First-principles data

InGaZnO4 with an amorphous structure, O atom (bonded to 2 In and 1 Ga; 2.61 Å from the defect) at interstitial H (charge -1; as H on metal; nearest metals Zn at 1.6 Å, In at 2.1 Å, Zn at 2.8 Å, In at 3.0 Å and Ga at 3.3 Å) by r2SCAN (remark: such values missed their lab check; a learned potential made the glass; usually not the lowest form at this charge) => ¹⁷O quadrupolar coupling constant C_Q 4.79 MHz, asymmetry ηQ of the quadrupole coupling tensor 0.32
CaGa [Cmcm], r2SCAN structure, axes a < c < b by r²SCAN + Boltzmann transport with a constant mean free path (remark: not checked against measurements; the lattice has imaginary phonons at 295 K in one or more functionals) => orbital contribution to the transverse MR ratio (3-axis avg., B·λ = 100 T·nm) 0.74 %, orbital contribution to the transverse MR ratio (3-axis avg., B·λ = 1000 T·nm) 25 %, longitudinal Lorentz-force magnetoresistance Δρ/ρ0 (three-axis mean, B × mean free path = 100 T nm) 0.20 %, longitudinal Lorentz-force magnetoresistance Δρ/ρ0 (three-axis mean, B × mean free path = 1000 T nm) 5.2 %
amorphous WO3 with 4.1 OH per nm² (a model of tungsten's native oxide), reaction butanal → C4H7O* + H* (as an enolate), 1.46 nm² cell by rev-vdW-DF2//r²SCAN+rVV10 (remark: not checked against measurements; one patch of a glass that a learned potential made) => ΔE_rxn (separated reactants → adsorbed products) -0.19 eV
isolated neutral Cl–Pd atom pair, lowest electronic state found, classical scattering by the repulsive part of the potential, Pd striking Cl at rest, by laboratory energy by scalar-relativistic r²SCAN (remark: not checked against measurements) => nuclear stopping power per unit atomic number density at 400 eV 559 eV Å², nuclear stopping power per unit atomic number density at 1201 eV 1060 eV Å², nuclear stopping power per unit atomic number density at 4002 eV 1900 eV Å², nuclear stopping power per unit atomic number density at 12006 eV 2780 eV Å²
reaction Ti(cyclo[CCHCHCHCHCH])* → Ti* + cyclo[CCHCHCHCHCH]* on Si-terminated C49-TiSi2(021) (axes a < c < b) by RPBE//rev-vdW-DF2 (remark: this method puts whole depositions too far uphill) => energy of reaction with all species adsorbed separately 0.76 eV
zinc blende GaN with Gd on 41.7% of the cation sites, stress-free, one quasi-random Ga28Gd20N48 cell by HSE06 on r²SCAN+rVV10 geometries (remark: this method missed its lab check; 4f levels left out) => calculated energy band gap (counting any defect levels) 2.55 eV
m-HfO2, substitutional B on the Hf site, charge +1, spin 1, about C1 symmetry, nucleus: Hf with 7 O at 2.02 to 2.34 Å, 4.03 Å from the atom with the most spin by HSE06 (remark: a lower, rearranged state exists; the isotropic part lacks core polarization) => smallest-magnitude principal value of the ¹⁷⁷Hf hyperfine tensor -16.0 MHz, intermediate-magnitude principal value of the ¹⁷⁷Hf hyperfine tensor -17.1 MHz, ¹⁷⁷Hf principal hyperfine coupling constant (largest in magnitude) -17.9 MHz
amorphous In-Ga-Zn oxide (In:Ga:Zn = 2:1:3), Ga atom (with a share of the trapped electrons; neighbours O at 1.88, 1.94, 1.95 and 2.14 Å; nearest metal In at 2.80 Å; 1.66 Å from the defect) at an O vacancy (charge 0; the missing O was bonded to 1 In, 1 Ga and 2 Zn; nearest metals Ga at 1.7 Å, In at 1.9 Å, Zn at 2.0 Å, Zn at 2.6 Å and Ga at 2.8 Å) by r2SCAN (remark: a learned potential made the glass; it may ionize in a larger cell) => s-electron gain inside the atomic sphere vs. the same atom with no defect 0.06
gas-phase abstraction Rh(Me-amd)(CO)2 + H → Rh(CH3NC(CH2)NCH3)(CO)2 + H2, Me-amd: N,N'-dimethylacetamidinate by PBE0-D3(BJ)//ωB97X-D3(BJ) (remark: the same calculation in ωB97M-V missed its lab check on transition metals' reaction enthalpies) => 298 K reaction enthalpy -27.6 kJ/mol
the (42-63) twin boundary in WC-type MoP by PBEsol + Landauer transport (remark: the same calculation in r2SCAN missed its lab check on pure metals' clean boundaries) => area-specific resistance 2.45 fΩ m², mean electron reflectivity 61.8 %, Landauer conductance per unit area 0.2522 ×10¹⁵ S/m²
porous low-k organosilicate glass (SiCOH) with two methyl groups per three Si atoms (simulated as Si27C18O45H54), one CH4 molecule, at one cell's bottleneck, centred 2.39 Å from the nearest atom of the undisturbed glass, closest contact H to O 2.29 Å by r²SCAN+rVV10 (remark: the glass is a bond-switching model; a lower path may be missing; the top is approximate, as no saddle converged) => length of the diffusive jump over the energy barrier 3.7 Å, largest net atomic displacement in the glass network on barrier crossing 0.3 Å, activation energy for that single hop out of the shallower well (coarser computational settings) 0.07 eV, ΔE‡ for that one hop from the deeper to the shallower site (coarser settings) 0.08 eV
4H-SiC, Zn diffusing interstitially, path: the lowest for long-range travel within one plane, charge 0 by r2SCAN (remark: a rival form or path lies close; a doubtful electronic state; not checked against measurements) => migration barrier at a hydrostatic volumetric strain of +1.5% 0.866 eV, migration energy at -2% biaxial strain in the (001) plane 0.709 eV, migration energy at +2% biaxial strain in the (001) plane 0.921 eV, migration energy at -1% strain under uniaxial stress along [100], most favorable orientation 0.822 eV
amorphous Si3N4 with surface densities of 4.3 NH2 and 4.3 NH per nm², reaction N-H* + Ru(EtCp)(NC4H4) → N-Ru(EtCp)* + pyrrole (Ru(EtCp)(NC4H4) = (ethylcyclopentadienyl)(pyrrolyl)ruthenium), 1.16 nm² cell, gas at 10 Pa by transition-state theory on r²SCAN+rVV10 (remark: this method missed its lab check on sticking probabilities; its edge-sharing tetrahedra may be unusually reactive; one patch of a glass that a learned potential made; the slab has a lower form) => Arrhenius activation energy Ea with the adsorbed state as initial state, T = 250 °C 1.13 eV, log10 of the prefactor of the reaction from the adsorbed state in s⁻¹ at 250 °C 12.2, log10[k(250 °C)/s⁻¹] for the adsorbed precursor state reacting 1.4, log10 γ (γ = reaction probability per collision) at 250 °C -14.9
Al2Ca [Fd-3m], native Al interstitial, Al-Al dumbbell on Al's site, lowest such form found by PBEsol + dilute-defect thermodynamics (remark: not checked against measurements) => effective formation energy at 300 °C in the stoichiometric crystal 3.09 eV, apparent defect formation energy at 300 °C, 0.2 at.% excess Al 2.65 eV, apparent defect formation energy at 300 °C, 0.2 at.% excess Ca 3.64 eV
bare TiN(100), reaction Ru(chd)(CO)3 → Ru(chd)(CO)2* + CO* (Ru(chd)(CO)3 = tricarbonyl(1,3-cyclohexadiene)ruthenium) at a full inhibitor layer of acetylacetone (enol) (bound by Hacac → C5H7O2* + ½ H2; 3.4 per nm²), 1.78 nm² cell, gas at 10 Pa by transition-state theory on r²SCAN+rVV10 (remark: not checked against measurements; from a constrained structure, not a true saddle; its electronic state is in doubt; with estimated vibrations) => Arrhenius activation energy Ea with the adsorbed state as initial state, T = 250 °C 3.11 eV, log10 of the prefactor of the reaction from the adsorbed state in s⁻¹ at 250 °C 11.3, log10[k(250 °C)/s⁻¹] for the adsorbed precursor state reacting -18.6
cyclo[C(C)CCCCHCH]* on Ru(10-15) by rev-vdW-DF2 => nearest surface Ru distance from adsorbate C 1.97 Å, d_max(C-C) within the adsorbate 1.47 Å, C-H bond length of the adsorbed species 1.09 Å
hydroxylated α-quartz SiO2(0001) (9.7 geminal silanols/nm²), ordered monolayer of the aminosilane C16H34F3NSi (O-H* + R-SiMe2(NMe2) → O-SiMe2R* + HNMe2, R = 12,12,12-trifluorododecyl), 2.44 molecules per nm², 2 per cell by r²SCAN+rVV10 on rev-vdW-DF2 geometries (remark: not checked against measurements) => grafting energy per molecule from the vapour onto the ungrafted surface (favourable when negative) -1.33 eV
Σ41 (540)[001] symmetric tilt grain boundary in bcc W by LAK + Landauer transport (remark: the same calculation in r2SCAN missed its lab check) => area-specific resistance 1.11 fΩ m², mean electron reflectivity 44.0 %, Landauer conductance per unit area 0.3969 ×10¹⁵ S/m²
the aqueous cleavage of the Sc-O bond of Sc(OH)2(H2O)-OSc(OH)2(H2O) (a cluster model of Sc2O3) by acid hydrolysis with H3O⁺, 3 further explicit waters, etchant at 1 mol/L, hydrolysis by PBE0-D3(BJ)/SMD//B3LYP-D4 (remark: this method missed its lab check; the change with temperature is unreliable; the metal has fewer neighbors than in many solids, so may react far more easily than its film; the metal may hold too few waters; ωB97M-V's barriers on metals are below measured ones; forms with a further bridge, which can be much lower, were left out) => log10 of the Eyring rate constant per bond (s⁻¹) at 80 °C and 1 M etchant 4.6, log10 of the Eyring rate constant per bond (s⁻¹) at 160 °C and 1 M etchant 5.6
elementary step Co(CO)3(NO)* + * → Co(CO)2(NO)* + CO* on Co(0001) by RPBE//rev-vdW-DF2 (remark: a ligand is bound by another atom than usual; it probably has a faster way to split; no saddle, as the path falls straight to the products) => maximum energy along the proposed reaction path, relative to the adsorbed reactant 0.57 eV
bare Rh(111) surface, reaction SiH4 → SiH3* + H* (dissociative adsorption), 0.99 nm² cell by r²SCAN+rVV10 (remark: this method missed its lab check on barriers; no saddle was found; r2SCAN+rVV10's magnetism here may be an artefact) => activation barrier relative to the start of the reaction pathway 0.00 eV
the reaction CH3OH* → CH3* + OH* on Co/Si-terminated CoSi(100) by optB88-vdW//rev-vdW-DF2 (remark: not checked against measurements) => energy of reaction with all species adsorbed separately -1.02 eV
CHOH adsorbed on Mo(110) precovered with 10.7 O per nm², 1.12 nm² cell by rev-vdW-DF2 (remark: the layer has a lower arrangement that the search missed) => nearest surface Mo distance from adsorbate C 2.15 Å, nearest surface Mo distance from adsorbate O 2.23 Å, C-H bond length of the adsorbed species 1.10 Å, C-O bond length of the adsorbed species 1.51 Å, O-H bond length of the adsorbed species 0.99 Å
In-Ga-Zn oxide (amorphous, 2:1:1 metal atomic ratio), O atom (bonded to 3 In; 3.31 Å from the defect) at an O vacancy holding two H (charge +2; as one H on metal and a hydroxyl; the missing O was bonded to 2 In and 2 Zn; nearest metals Zn at 1.9 Å, In at 2.2 Å, In at 2.2 Å, Zn at 2.6 Å and Zn at 3.5 Å) by r2SCAN (remark: not checked against measurements; a learned potential made the glass; without the cell's charged background, about 0.2 eV higher per unit of positive charge; with the core hole its sign may differ) => O 1s binding energy shift in the initial-state approximation, relative to the O mean in the pristine film -0.27 eV, ΔEB(O 1s, initial state) with respect to the same site in the defect-free cell 0.17 eV
amorphous Si2N2O with 1.7 NH2, 3.4 OH and 3.4 NH per nm², reaction N-H* + SiHCl3 → N-SiHCl2* + HCl, 1.18 nm² cell, gas at 10 Pa by transition-state theory on optB88-vdW//r²SCAN+rVV10 (remark: r2SCAN+rVV10 missed its lab check on sticking probabilities; includes a surface proton's move; its edge-sharing tetrahedra may be unusually reactive; one patch of a glass that a learned potential made; the slab has a lower form; with estimated vibrations) => log10[k(250 °C)/s⁻¹] for the adsorbed precursor state reacting 8.7
gaseous Me2SO2⁻, doublet, in loosely held pieces, anion of: dimethyl sulfone by ωB97X-D3(BJ) (remark: the ion is at best metastable) => S partial atomic charge (Hirshfeld) 0.15 e, lowest Hirshfeld partial charge on any O atom -0.49 e, highest q_Hirshfeld among the O atoms -0.45 e, Hirshfeld spin population on the S atom 0.00, Hirshfeld spin on each O 0.00
reaction Al(CH3)(Cp)* → Al(CH3)* + (Cp)* on Al/Rh-terminated RhAl(110) by optB88-vdW//rev-vdW-DF2 (remark: this method puts whole depositions too far uphill) => energy of reaction with all species adsorbed separately -0.05 eV
monoclinic ZrO2, substitutional Mo on the Zr site, net spin 2 μB at charge 0 and 3 μB at charge -1 by DD-r²SCAN => acceptor ionization energy (0/-) 4.16 eV, (0/-) acceptor level below the conduction band 1.85 eV
charge-compensated Er-doped HfO2, space group Pbcn (No. 60), 6.25% cation-site doping, 1.56% of O sites vacant, stress-free, one quasi-random Hf30Er2O63 cell by r²SCAN+rVV10 => mean atomic charge of Er from Bader analysis 2.21 e, mean atomic charge of Hf from Bader analysis 2.73 e, mean atomic charge of O from Bader analysis -1.37 e
In-Ga-Zn oxide (amorphous, 10:1:1 metal atomic ratio), O atom (neighbours In at 2.04 Å (which has 5 O), In at 2.14 Å (6 O), In at 2.17 Å (6 O)), defect-free, quenched sample 3, rearranged to a lower form, 1 eV broadening, energy scale calibrated to ZnO's measured peak by r²SCAN with a full core hole (remark: not checked against measurements; a learned potential made the glass) => absolute height of the 1st of 3 peaks in the oxygen K-edge absorption spectrum 1.11 Mb, O K-edge absorption cross section at the 2nd of 3 peaks 0.76 Mb, peak absorption cross section σ_peak at the oxygen K edge (3rd peak out of 3) 0.72 Mb
Si, interstitial Co complexed with a substitutional C impurity, charge 0, C2v symmetry, local vibrational mode: the 3rd highest of 3 found about its light atoms by r2SCAN (remark: further local modes may be missing) => ¹²C→¹³C isotope shift of the harmonic frequency for the defect's C atom -18.4 cm^-1
interstitial O near the interface of amorphous Al2O3 on amorphous InGa3Zn2O8, 2.9 Å into the amorphous Al2O3 from interface 2, bonded to 2 O at charge +2, bonded to 3 Al at charge -2 by r2SCAN (remark: one site in one model; shallow levels aren't counted) => thermodynamically stable charge state with EF at the valence band maximum of amorphous InGa3Zn2O8 1 e, stable charge q with the Fermi energy at the amorphous InGa3Zn2O8 conduction-band edge -2 e